Computed values

When W on Ag's site at the 1/2⟨110⟩ edge dislocation in Ag [Fm-3m] (Burgers vector 1/2⟨110⟩, line along ⟨112⟩, glide plane (111), one defect per 9.9 Å of line) is calculated with r2SCAN on PBEsol geometries (remark: this method missed its lab check; only the best place tried, as it's hardly bound or is repelled), the binding energy to the dislocation (positive = attractive) is -0.02 eV.
We ran optB88-vdW on rev-vdW-DF2 geometries on an ordered monolayer of the amine C12H27N (R-NH2 → RNH2*, R = dodecyl) on clean wurtzite ZnO(10$\bar{1}$0) (molecules packed at 3.98 per nm², 2 to a cell) (remark: not checked against measurements) and found that its ΔE$_{rxn}$ per molecule (vs uncoated surface + gas, negative if favourable) is -2.72 eV.
We ran DD-PBE0 on HSE06 geometries on a nearest-neighbor S$_{\mathrm{Si}}$–As$_{\mathrm{Si}}$ pair in Si-I (charge 0, spin 1/2, about Cs symmetry, nucleus: Si with 4 Si at 2.35 to 2.37 Å, 3.75 Å from the atom with the most spin, mean of 2 alike) (remark: the cell is far too small for this state) and found that its atomic spin population (Voronoi partitioning) is 0.014 electrons.
We ran HSE06 on a nearest-neighbor Si$_{\mathrm{Zr}}$–La$_{\mathrm{Zr}}$ pair in monoclinic ZrO$_{2}$ [P2$_{1}$/c, No. 14] (most stable configuration of each charge state) (remark: not checked against measurements) and found that its algebraically smallest eigenvalue of P$_{ij}$, the elastic dipole tensor, in the -1 charge state with E$_{F}$ at the valence-band edge (positive if the crystal expands) is 0.0 eV, its elastic dipole tensor, middle principal component, q = -1, E$_{F}$ at VBM, positive if the defect expands the lattice is 17.6 eV and its largest eigenvalue of the defect force-dipole tensor at charge -1, with the Fermi level at the valence band edge (positive when the defect expands the lattice) is 21.3 eV.
When inward diffusion of S at the Si-terminated CoSi2(111) surface (2.0 S atoms/nm², from its most stable site up to 2.58 Å deep to that 2.58 to 5.16 Å deep) is calculated with BEEF-vdW on rescaled rev-vdW-DF2 geometries (remark: not checked against measurements; the thin clean slab is slightly more stable with its upper planes slid; metastable, as a structure with a displaced host atom lies over 1 eV lower; the saddle leads to a state with a displaced host atom; not the effective barrier, as the route passes a lower minimum that would trap the atom), the E$_{TS}$ − E$_{IS}$ without zero-point energy is 0.11 eV.
When the elementary step CH$_{3}$CH$_{2}$I* → CH$_{2}$CH$_{2}$I* + H* on PF$_{3}$-covered Ru(0001) with 2.9 preadsorbed PF$_{3}$ per nm² (surface cell area 1.02 nm²) is calculated with optB88-vdW//rev-vdW-DF2 (remark: the same calculation in rev-vdW-DF2 missed its lab check on clean surfaces' barriers; the clean surface's value is doubtful), the change in transition-state energy from the clean surface, with both energies relative to the gas is 0.73 eV.
When a Cl atom (in AlCl2; bonded to Al) of reacted AlCl3 (split into AlCl2 (on Hf and O) and Cl (on Hf)) on hydroxylated (001) face of monoclinic-phase HfO$_{2}$ bearing 7.6 bridging OH groups per square nanometer (adsorbed at an areal density of 0.95/nm²) is calculated with HSE06 ΔSCF on r2SCAN+rVV10 geometries (remark: not checked against measurements; other products may be lower), the Cl 2p3/2 binding energy shift relative to Cl bonded to Al in gas-phase AlCl$_{3}$ is -2.91 eV.
We ran PBEsol on SiC [P6$_{3}$mc, No. 186] (wurtzite phase, under uniaxial tensile stress in the [0001] direction) and found that its true tensile stress σ at ε = 15% is 48.2 GPa and its true tensile stress σ at ε = 17.5% is 47.2 GPa.
When Bi diffusion by exchange with a vacancy in TiN [Fm$\bar{3}$m, No. 225] (substituting for Ti, as a complex with a vacant Ti site) is calculated with RPBE on r2SCAN geometries (remark: the same calculation in r2SCAN missed its lab check), the activation energy of diffusion at a fixed vacancy concentration is 2.81 eV.
When interstitial O near the interface of amorphous SiO2 on amorphous InGaZnO4 (4.7 Å into the amorphous InGaZnO4 from interface 1, bonded to 1 Ga + 1 In + 1 O at charge +2, bonded to 2 Ga + 2 In at charge -2) is calculated with TASK (remark: one site in one model; a metastable level in HSE06; the glass itself may hold the carrier; includes a wider rearrangement of the stack; not converged with the cell's size; the same calculation in HSE06 missed its lab check), the E$_{t}$ − E$_{v}$ (-1/-2), a-InGaZnO$_{4}$ is 0.51 eV.
We ran HSE06 on r2SCAN geometries on an O atom (bonded to 1 In and 2 Ga; 3.75 Å from the defect) at interstitial H (charge +1; as a hydroxyl; nearest metals Ga at 2.3 Å, Ga at 2.5 Å, Ga at 2.5 Å, Ga at 2.7 Å and Ga at 3.2 Å) in amorphous InGaO_x (In/Ga = 1/5) (remark: such values missed their lab check; a learned potential made the glass) and found that its NQCC C_Q for ¹⁷O is 5.73 MHz.
When an O atom (bonded to 2 Ga and 2 Zn at 1.91 to 2.25 Å) in amorphous In-Ga-Zn-O (In:Ga:Zn = 2:1:2) (quenched structure 6, no defects) is calculated with HSE06 on r2SCAN geometries (remark: such values missed their lab check; a learned potential made the glass; the sign means little, as η is near 1), the NQCC C_Q for ¹⁷O is 3.24 MHz.
When an O atom (bonded to 4 Zn; 3.83 Å from the defect) at interstitial H (charge -1; as a hydroxyl; nearest metals Zn at 2.0 Å, Zn at 2.3 Å, Zn at 2.5 Å, Zn at 2.5 Å and Zn at 2.8 Å) in amorphous InZnO_x (In/Zn = 1/5) is calculated with LAK on r2SCAN geometries (remark: such values missed their lab check; a learned potential made the glass; it may ionize in a larger cell; metals trap two of the electrons, and in HSE06 such forms are almost never as stable as charge +1), the NQCC C_Q for ¹⁷O is -0.82 MHz.
We ran HSE06 on a Na$_{\mathrm{Ga}}$ center in cubic GaAs (charge -1, spin 1/2, about C3v symmetry, nucleus: As with 3 Ga at 2.40 to 2.41 Å and 1 Na at 2.65 Å, 4.55 Å from the atom with the most spin, mean of 3 alike) and found that its ⁷⁵As nuclear quadrupole coupling constant is -121 MHz, its η is 0.04, its atomic spin population (Voronoi partitioning) is 0.015 electrons and its integrated p spin density inside the atomic PAW sphere is 0.009 electrons.
When the aqueous complexation reaction Fe(C$_{2}$H$_{3}$O$_{2}$)(H$_{2}$O)$_{5}$⁺ + C$_{2}$H$_{3}$O$_{2}$⁻ = Fe(C$_{2}$H$_{3}$O$_{2}$)$_{2}$(H$_{2}$O)$_{4}$⁰ + H$_{2}$O (ligand, in any protonation state: acetate) is calculated with PBE0-D3(BJ)/SMD//B3LYP-D4 with 12 explicit outer waters (remark: the same calculation in ωB97M-V/SMD missed its lab check; the method's mean absolute error on like measurements is 3.3 log units), the binding constant expressed as log10 K at 25 °C is 0.2.
We ran r2SCAN on a La$_{\mathrm{W}}$ center in WC [P$\bar{6}$m2, No. 187] and found that its q$_{Bader}$(La) is 1.19 e, its atomic magnetic moment of lanthanum is 0 μB, its trace of the relaxation volume tensor is 10.9 Å^3, its minimum La-C distance is 2.38 Å and its minimum La-W distance is 2.88 Å.
We ran B3LYP-D4/C-PCM on the second transition state in the aqueous cleavage of the Si-H bond of Si-H on the dimer of a nine-atom cage cut from Si(100) and capped with H (a cluster model of silicon) by NH2O⁻ (3 further explicit waters, etchant at 1 mol/L, associative path; at this point: Si-H breaks and H transfer) and found that its r(Si–H_leaving) is 2.640 Å and its imag. freq. (abs. value) is 1167 cm^-1.
We ran r2SCAN on cleavage along the (0001) plane of NbSi$_{2}$ [P6$_{2}$22, No. 180] (C40 structure, cleaved between layers 2.19 Å apart, both surfaces terminated by Nb and Si) (remark: r2SCAN probably overstates the clean faces' magnetism) and found that its largest local moment μ$_{max}$ for a cleavage gap opened by 2.6 Å without relaxation is 0.28 μB, its largest local moment μ$_{max}$ for a cleavage gap opened by 3.6 Å without relaxation is 0.27 μB and its maximum atomic moment m$_{max}$ in the large-separation limit of rigid cleavage is 0.24 μB.
We ran PBEsol on HSE06 geometries on a nearest-neighbor Si$_{\mathrm{Ga}}$–Si$_{\mathrm{Ga}}$ pair in zinc-blende GaP (charge +1, spin 1/2, about C2v symmetry, nucleus: Ga with 4 P at 2.34 to 2.37 Å, 3.86 Å from the atom with the most spin, mean of 2 alike) and found that its atomic spin population (Voronoi partitioning) is 0.042 electrons.
We ran r2SCAN ΔSCF on r2SCAN+rVV10 geometries on a surface Ni atom (bonded to 4 Si, and to 2 C of the adsorbate; 0.1 Å above the adsorbate-free surface's top heavy atom) beside intact adsorbed RuCp2 on bare NiSi(010), in the setting Pnma, whose b is the shortest axis (coverage 0.89 per nm²) (remark: its lab check passed, but had no case like this; the thin slab distorts; the surface is metastable, as it has a lower form; partly dissociated, with a bond stretched by over 18%; its calibration, in a metal, may not carry over) and found that its Ni 2p3/2 BE (vs. E$_{F}$, one-point calibration to experiment) is 853.00 eV.
When the reaction Rh(hfac)(CO)2* → Rh(CO)2* + hfac* on Rh(111) precovered with 0.6 hfac per nm² (1.57 nm² cell, hfac: hexafluoroacetylacetonate) is calculated with RPBE//rev-vdW-DF2 (remark: the saddle is mainly another motion than the bond's breaking), the activation barrier relative to the adsorbed reactant is 0.88 eV, the apparent activation barrier, referenced to the gas-phase reactant is 0.93 eV and the change in transition-state energy from the clean surface, with both energies relative to the gas is 0.46 eV.
We ran PBEsol on r2SCAN+rVV10 geometries on Zn-doped anatase TiO$_{2}$ with 1 Zn on the Ti sublattice and 2 H at interstitial sites per 16 f.u. (most stable of the configurations tested, unstressed, P1 space group, axes in the ideal anatase setting with a ≤ b) (remark: this method missed its lab check) and found that its high-frequency dielectric constant along a is 6.59, its ion-clamped dielectric constant along b is 6.62 and its high-frequency dielectric constant along c is 5.93.
We ran PBEsol on HSE06 geometries on a nearest-neighbor La$_{\mathrm{Zr}}$–La$_{\mathrm{Zr}}$ pair in HfZrO$_{4}$ [Pc, No. 7] (polar orthorhombic phase, Hf and Zr in alternate (001) planes, charge -1, spin 1/2, about C1 symmetry, nucleus: Hf with 7 O at 1.98 to 2.30 Å, 3.97 Å from the atom with the most spin) (remark: this charge is never the stable one; the isotropic part lacks core polarization) and found that its isotropic component of the ¹⁷⁷Hf hyperfine tensor is 8.85 MHz and its ¹⁷⁷Hf anisotropic hyperfine parameter b (A∥ = a + 2b) is 5.19 MHz.
When the reaction N2H4(g) → NH2* + NH2* (dissociative adsorption; NH2 goes to the In rest atom and NH2 to the In adatom) at an adatom and the nearest rest atom (bare In and bare In) on clean In-adatom InN(0001)-(2×2) surface (1.30 nm² surface cell) is calculated with RPBE//r2SCAN+rVV10 (remark: r2SCAN+rVV10 missed its lab check on barriers; a structure isn't fully relaxed; its electronic state is in doubt), the E$_{TS}$ − E(separated reactants) is -0.34 eV.
When the band of the umbrella of CH3 bonded to Si (3 modes per cell) at the reacting site before the step O-SiMe3* + AlMe3 → O-AlMe2* + SiMe4 (earlier: SiMe3(NMe2) binds at O-H and loses NMe2 as HNMe2) on (101) surface of α-cristobalite SiO$_{2}$ with 4.9 Q³ silanols/nm² (cell area 1.6 nm²) is calculated with PBEsol (remark: not checked against measurements; rough, from few k-points), the IR band intensity per simulation cell (sum over both field directions parallel to the surface) is 99 km/mol.
We ran ωB97M-V/SMD//B3LYP-D4 on the cleavage of the Zr–O bond by aqueous F⁻ in the Zr(OH)$_{2}$F-OZr(OH)$_{3}$ cluster model of ZrO$_{2}$ (microsolvated by 3 extra waters, 1 mol/L etchant, metal binds the entering ligand first) (remark: this method missed its lab check; includes the metal's uptake of water; the metal may hold too few waters; forms with a further bridge, which can be much lower, were left out) and found that its relative Gibbs energy of the pre-reactive complex (25 °C, separated reactants as zero) is -49.0 kJ mol⁻¹ and its free energy of the Zr–F bond-forming transition state TS1 relative to the isolated reactants at 25 °C is -45.3 kJ mol⁻¹.
We ran r2SCAN+rVV10 on the removal of one surface atom as GeI4(g) on Ge(100)-p(2×2) + 9.4 I/nm², adsorbed on the bare buckled-dimer surface (1.28 nm² surface cell) (remark: not checked against measurements; a rebuilt layer, which a real surface needn't reach; an upper bound) and found that its E$_{rem}$, lowest value among the sites found, any ligands sourced from the surface is 1.39 eV.
We ran RPBE at r2SCAN's lattice on a nearest-neighbor V$_{\mathrm{O}}$–Si$_{\mathrm{Ge}}$ pair in argutite (GeO$_{2}$) (charge +2, C2v symmetry, local vibrational mode: the only one, mainly a stretch of O-Si) (remark: its lab check passed, but had no case like this) and found that its mode frequency (harmonic) is 936 cm^-1.
When the reaction O-Al(OMe)2* + H2O → O-Al(OH)(OMe)* + MeOH (co-reactant's ligand exchange; following O-H* + Al(OMe)3 → O-Al(OMe)2* + MeOH; the grafted Al is bonded to one O and two OH of the surface) on α-Al$_{2}$O$_{3}$(0001) bearing 15.3 bridging OH per nm² (hydroxylated) (1.37 nm² supercell) is calculated with r2SCAN+rVV10, the post-reaction HOMO level of the slab relative to E$_{vac}$ (any gaseous by-product removed) is -5.64 eV, the slab LUMO energy relative to vacuum after the reaction step (any gaseous product removed) is -0.81 eV and the outward dipole moment change Δμ per cell after the reaction step, relative to the surface before it, excluding any gas-phase product is 0.04 e Å.
We ran rev-vdW-DF2 on an ordered monolayer of the phosphonic acid C12H27O3P (R-PO(OH)2 → RPO3H* + H*, R = dodecyl, H* on a surface anion) on bare GaN(10-10) (remark: this kind of calculation missed its lab check; at one density or more, protons moved, so the layer isn't quite the equation's product) and found that its molecular areal density of lowest energy per molecule (candidates 2.43, 3.04 and 4.06) is 3.04 molecules/nm².
We ran rev-vdW-DF2 on the reaction Ni(iPr-dad)2* → Ni(iPr-dad)* + iPr-dad* on Al/Ni-terminated NiAl(110) precovered with 1.8 CH3CH(CH2)CH3 per nm² (1.64 nm² cell, iPr-dad: 1,4-diisopropyl-1,4-diazabutadiene) (remark: this method missed its lab check on clean surfaces' barriers; any barrier to entering the layer is left out; DFT didn't follow the whole path) and found that its apparent activation barrier, referenced to the gas-phase reactant is -0.26 eV.
When the first transition state in the aqueous cleavage of the Ge-O bond of Ge(OH)3-OSiH3 (a cluster model of SiGe's oxide) by H3PO4 (6 further explicit waters, etchant at 1 mol/L, associative path; at this point: Ge-O forms) is calculated with B3LYP-D4/C-PCM, the r(Ge–O_leaving) is 1.790 Å, the imag. freq. (abs. value) is 65 cm^-1, the bond-forming Ge–O distance is 2.532 Å and the ∠(forming bond, bond to LG) is 82 degrees.